[r2SCAN meta-GGA] BaRe2O8 [P-3m1]: heat of formation = -2.17 eV/atom
[r2SCAN+rVV10] Cs2SnP2O7 [P4bm]: heat of formation = -2.34 eV/atom
[r2SCAN meta-GGA] Cs2HfCl6 [P63mc]: heat of formation = -2.34 eV/atom
[r2SCAN meta-GGA] Fe2TiSi [I4/mmm]: heat of formation = -0.47 eV/atom
[r2SCAN meta-GGA] LuSeF [P4/nmm]: heat of formation = -3.04 eV/atom
[r2SCAN meta-GGA] LiAlS2 [P2/m]: heat of formation = -1.37 eV/atom
[r2SCAN+rVV10] AlO(OH) [R3m]: heat of formation = -2.52 eV/atom [experiment: Al2O3(H2O) (phase not stated): formation enthalpy -471 kcal/mol (298 K)]
[r2SCAN meta-GGA] Ba2TiSnO6 [Amm2]: heat of formation = -2.94 eV/atom
[HSE06 hybrid DFT] β-SnS [Cmcm]: heat of formation = -0.41 eV/atom [experiment: SnS (Pnma): formation enthalpy -100 kJ/mol (298 K)]
[r2SCAN meta-GGA] Ta2Ni2H3 [Pmc21]: heat of formation = -0.17 eV/atom
[r2SCAN+rVV10] Li2HfCl6 [P-31m]: heat of formation = -2.18 eV/atom
[r2SCAN meta-GGA] Na2TiO3 [P-1]: heat of formation = -2.66 eV/atom [experiment: Na2TiO3 (phase not stated): formation enthalpy -1591.2 kJ/mol (298 K)]
[r2SCAN meta-GGA] Bi2CdTe3 [P-3m1]: heat of formation = -0.18 eV/atom
[rev-vdW-DF2] HgO [P63mc]: heat of formation = -0.24 eV/atom [experiment: HgO (Pnma): formation enthalpy -90.8 kJ/mol (298 K)]
[r2SCAN+rVV10] Cs2SrCdBr6 [I4/m]: heat of formation = -1.88 eV/atom
[r2SCAN meta-GGA] Cs4Cu2PdS6 [P-1]: heat of formation = -0.84 eV/atom
[r2SCAN meta-GGA] ZrOsSi [Pnma]: heat of formation = -0.91 eV/atom
[r2SCAN meta-GGA] Ca3Ni4As4 [P-6m2]: heat of formation = -0.63 eV/atom
[r2SCAN meta-GGA] K2MgZrO4 [C2/m]: heat of formation = -2.72 eV/atom
[r2SCAN+rVV10] NaYCl4 [P-1]: heat of formation = -2.52 eV/atom
[r2SCAN+rVV10] IrSbTe [Pmn21]: heat of formation = -0.48 eV/atom
[r2SCAN+rVV10] K2TeO3 [P-3]: heat of formation = -1.67 eV/atom
[r2SCAN+rVV10] KCoO2 [P63/mmc]: heat of formation = -1.48 eV/atom
[r2SCAN meta-GGA] SrHgZn [P63/mmc]: heat of formation = -0.42 eV/atom